{"compound": "triclinic Cs3YF6", "space_group": "P-1", "system": "neutral Kr interstitial, 30-atom host supercell, chemical potentials taken from the elemental phases", "method": "hybrid DFT (HSE06)", "formation energy E_f [eV]": 1.3}